Q: What does r²SCAN give for the (100) surface of Zr2Co2Al (space group P4/mbm) (10.3 Å film)?
A: The vacuum work function is 3.51 eV.

Q: What does PBEsol give for Fe at the Cu position (Fe(Cu)) (site 3 of 3) in Cu2IrMg3 (space group P-3m1) (1 out of 12)?
A: The substitutional energy is 1.11 eV.

Task: estimate the HSE06 result for Au at the Hg position (Au(Hg)) in HgRbSbSe3 (space group P21/c) (1 out of 4).
Answer: substitutional energy 1.32 eV

Task: estimate the PBEsol result for A15 PtCr3.
Answer: density of states within about 0.4 eV of the Fermi energy 1.351 states/eV per atom

Q: What does HSE06 give for a neutral Ge self-interstitial (Ge(i)) in GaNi3La2Ge4 (space group P-4m2) (30 atoms per supercell, pure elements as reference) (remark: doubtful: it includes the strain energy of another functional's geometry)?
A: The formation enthalpy is 2.58 eV.

Q: What does HSE06 give for In at the Cu position (In(Cu)) in hexagonal β-CuCNS (1 out of 18)?
A: The substitutional energy is 1.04 eV.

Task: estimate the BEEF-vdW result for the (110) surface of HgF2 (space group Fm-3m) (15.7 Å film).
Answer: conduction band minimum below the vacuum level 6.42 eV

Q: What does SevenNet-l3i5 (machine-learned potential) give for In4PtPd3 (space group Im-3m)?
A: The highest phonon frequency at q = 0 for the cell used in the calculation is 146.8 1/cm and the alloy formation enthalpy from the Pm-3m parent compounds PdIn and PtIn is 3.787 meV per atom.

Task: estimate the r²SCAN result for Nb at the Ti position (Nb(Ti)) in CoFeVTi (space group F-43m) (1 out of 8) (remark: doubtful).
Answer: substitutional energy 0.72 eV

Q: What does MACE-MPA-0 (machine-learned potential) give for Ti6Pb2O (space group P-3m1)?
A: The softest optical mode frequency at q = 0 (negative if unstable) is 72.60 1/cm.

Task: estimate the r²SCAN result for the (100) surface of FePt2Ga (space group I4/mmm) (5.8 Å film).
Answer: density of states within about 0.2 eV of the Fermi energy 0.570 states/eV per atom

Q: What does LDA give for the (001) surface of Fe2Al (space group I41/amd) (16.7 Å film)?
A: The magnetization M is 1.35 μ_B/atom.

Q: What does MACE-MPA-0 (machine-learned potential) give for InAu2Mg3Ge3 (space group Cm) (remark: doubtful: the cell and its end members may not have kept one structure)?
A: The alloy formation enthalpy from the C2/m parent compounds Mg3Au2Ge4 and Mg3Au2In4 is 3.108 meV per atom.

Task: estimate the PBEsol+D3 result for RbMgSbBr6 (space group P312).
Answer: average electron effective mass 1.21 m₀

Task: estimate the r²SCAN result for Cu at the Ta position (Cu(Ta)) in pyrochlore Ta2Ca2O7 (1 out of 8) (remark: doubtful: the moment doesn't fit the electron count, so bands are partly filled on this k-mesh).
Answer: total magnetization of the cell 0.667 μB and largest single-site spin moment (m_max) 0.225 μB

Task: estimate the HSE06 result for the Al6Cu2CoRh (11-20) surface (space group P3m1) (4.1 Å thick).
Answer: vacuum work function 4.52 eV

Task: estimate the r²SCAN result for Br at the Te position (Br(Te)) (site 2 of 3) in Pd3PtTe8 (space group C2/m) (1 out of 24).
Answer: density of states within about 0.4 eV of the Fermi energy 0.441 states/eV per atom

Q: What does SCAN+rVV10 give for Ta2WGe6 (space group C222)?
A: The density of states within about 0.2 eV of the Fermi energy is 0.292 states/eV per atom.

Task: estimate the r²SCAN result for the (101) surface of Mo4BSi (space group P4/mcc) (5.5 Å film).
Answer: density of states within about 0.2 eV of the Fermi energy 0.588 states/eV per atom

Q: What does rVV10 give for a two-dimensional (2D) nanosheet of V2Sn2PtSe10 (space group Cm) (1-layer) (remark: not the ground state; doubtful)?
A: The ΔHf is -0.29 eV/atom.

Task: estimate the r2SCAN+rVV10 result for a neutral vacancy on the Ni sublattice (V(Ni)) (site 2 of 3) in Ni3Fe4 (space group P-1) (28 atoms per supercell).
Answer: density of states within about 0.4 eV of the Fermi energy 0.700 states/eV per atom, spin polarization near the Fermi level -60.50 %, total magnetization of the cell 53.57 μB and largest single-site spin moment (m_max) 3.012 μB

Measurements on undoped MgSe (zinc blende, F-43m) find a band gap of 4.05 eV (300 K).
Task: estimate the DD-RSH-CAM result for a neutral vacancy on the Mg sublattice (V(Mg)) in NiAs-type MgSe (space group P63/mmc) (36 atoms per supercell).
Answer: computed widest gap in the density of states around EF 2.749 eV and largest single-site spin moment (m_max) 0.164 μB

Task: estimate the MACE-MPA-0 (machine-learned potential) result for BiIn4Sb3S8 (space group R-3m).
Answer: compression modulus 60 GPa

Q: What does PBEsol give for Ag at the Ni position (Ag(Ni)) in Al3NiCoIr (space group P3m1) (1 out of 6)?
A: The unit-cell parameter a is 4.129 Å, the c-axis lattice parameter is 5.069 Å, the mean dopant–neighbour distance over the 14 closest atoms is 2.746 Å and the ΔV/V (per-atom volumes) is 1.726 %.

Task: estimate the PBEsol result for a neutral vacancy on the Mn sublattice (V(Mn)) in Heusler GaMnCo2 (32 atoms per supercell).
Answer: density of states within about 0.4 eV of the Fermi energy 0.920 states/eV per atom, spin polarization near the Fermi level 36.73 %, total magnetization of the cell 27.66 μB and largest single-site spin moment (m_max) 2.579 μB

Q: What does GFN1-xTB (tight binding) give for Ge5Si2 (space group Cm)?
A: The computed HOMO-LUMO gap is 0.190 eV.

Q: What does PBEsol give for the IrCr (110) surface (space group P4/mmm) (9.3 Å thick) (remark: doubtful: the cells may be in different spin or electronic states, so their differences needn't come from the stated change)?
A: The density of states within about 0.2 eV of the Fermi energy is 1.226 states/eV per atom.

Task: estimate the r²SCAN result for Cu4La2As3P (space group Amm2).
Answer: density of states within about 0.4 eV of the Fermi energy 0.356 states/eV per atom and alloy formation enthalpy from the I4/mmm parent compounds LaCu2P2 and LaCu2As2 0.062 meV per atom

Q: What does r2SCAN+rVV10 give for Cu3Au-type Ni3Pt (remark: doubtful: the cells may be in different spin or electronic states, so their differences needn't come from the stated change)?
A: The density of states within about 0.4 eV of the Fermi energy is 1.125 states/eV per atom, the spin polarization near the Fermi level is -72.12 % and the largest single-site spin moment (m_max) is 0.892 μB.

Q: What does r²SCAN give for a neutral vacancy on the Se sublattice (V(Se)) in MnSe (space group I-4m2) (32 atoms per supercell)?
A: The total magnetization of the cell is 0.000 μB and the largest single-site spin moment (m_max) is 4.505 μB.

Task: estimate the HSE06 result for the Ga2SrSi2 (11-20) surface (space group P-3m1) (6.3 Å thick).
Answer: density of states within about 0.2 eV of the Fermi energy 0.145 states/eV per atom

Task: estimate the r2SCAN+D3(BJ) result for ZrSn3S5Te3 (space group P3m1).
Answer: density of states within about 0.4 eV of the Fermi energy 0.218 states/eV per atom